Calculated properties

Crystal, Symmetry, Case, Theory, Remark, Result
Ga2Pt2Ba, "I4/mmm, tetragonal", "neutral Ba interstitial, 25-atom supercell", DFT-r2SCAN, -, largest displacement of a host atom 2.219 Å
AlGa3P3As, "Pmm2, orthorhombic", "neutral antisite As on the P sublattice (site 4 of 6), supercell size: 32 atoms, reference: pure elements", DFT-r2SCAN, -, defect formation enthalpy ΔHf 0.2 eV
(11-20)-oriented AlTi4C2S surface, "P-6m2, hexagonal", film thickness 6.2 Å, HISS, -, workfunction 3.5 eV
Ca3MgO4, Pmmm, "Zn substituting for Mg, 1 in 4", DFT-r2SCAN, -, substitution energy E_sub 2.6 eV
Al6CuNiPt2, "P3m1, trigonal", "neutral Pt interstitial, 30-atom supercell", HSE03, -, mean density of states in a window of roughly ±0.4 eV centred on EF 0.182 states/eV per atom
dititanium carbide (Ti2C), "I41/amd, tetragonal", "Ge-for-C substitution, site fraction 1/8", DFT-r2SCAN, -, mean density of states in a window of roughly ±0.4 eV centred on EF 0.574 states/eV per atom
PtNi2CuAl4, P4mm, "(110) surface, 8.2 Å film", MACE-MPA-0 (machine-learned potential), -, surface formation energy 1.2 J/m2
MoNb2Ti4, "P-1, triclinic", -, DFT-PBEsol, -, Debye temperature ΘD from the average sound velocity 298.9 K
PbSbO2I, -, "(110) film, about 11 Å thick (on the ordered crystal's own axes), with Cl for the outermost I", DFT-r2SCAN, -, conduction band minimum below the vacuum level 3.1 eV
zinc oxide (ZnO), "P3m1, trigonal", "Ga-for-Zn substitution (site 6 of 6), site fraction 1/18", DFT-HSE06, doubtful: it includes the strain energy of another functional's geometry, substitution energy E_sub 0.1 eV
RuTi5, "P4/mmm, tetragonal", -, SevenNet-0 (machine-learned potential), doubtful: it relaxed to a cell whose proportions differ from the given one's by over 8%, bulk modulus B0 109 GPa
NiRuY2, "P4/mmm, tetragonal", -, DFT-PBEsol, -, frequency of the lowest Γ-point optical mode (negative values denote imaginary frequencies) 91.08 cm⁻¹